Computed values

Task: estimate the r²SCAN+rVV10 shifted to the HSE06 gap result for K2TcI6 (space group P21/c, monoclinic).
Answer: refractive index at 589 nm (at 50° from c) 2.97, refractive index at 589 nm (along b) 3.08 and refractive index at 589 nm (at 15° from a) 3.10

Q: What does r²SCAN shifted to the HSE06 gap give for LiAgO (space group I4/mmm, tetragonal)?
A: The refractive index at 589 nm (across c) is 2.36 and the refractive index at 589 nm (along c) is 2.23.

Task: estimate the r²SCAN result for Cu2(SO4)3 (space group C2/c, monoclinic).
Answer: field gradient Vzz (Cu) -20.2 ×10²¹ V/m², field gradient's asymmetry (Cu) 0.05, quadrupole coupling size (Cu) 107 MHz and highest NQR line (Cu) 53.7 MHz

Q: What does r²SCAN give for La5Sn2Bi (space group I4/mcm, tetragonal)?
A: The formation energy is -0.87 eV per atom.

Task: estimate the r²SCAN result for MnAu4 (space group C2/m).
Answer: magnetisation 0.59 T and spin polarisation at Fermi level -17 %
Experiment gives MnAu4 (Ni4Mo type, I4/m) a saturation moment per atom of 0.83 μB (0 K, ordered state).

Q: What does r²SCAN give for Ca3Si2As4 (space group P21/c)?
A: The mean Bader basin volume (Ca) is 14.4 Å³, the mean Bader basin volume (Si) is 14.3 Å³ and the mean Bader basin volume (As) is 35.5 Å³.

Q: What does r²SCAN give for NbFe9Al2 (space group P4/mmm)?
A: The resistivity times mean free path along worst axis is 32.8 ×10⁻¹⁶ Ω m² and the spin polarisation of current is 13 %.

Q: What does r²SCAN+rVV10 give for Tl2Au2P2Se6 (space group C2/m, monoclinic)?
A: The elastic constant (C46) is 3.2 GPa.